Computed values

1. YPt5Te (P4/mmm): LDA electronic density of states near the Fermi level (within about 0.2 eV) 0.453 states/eV per atom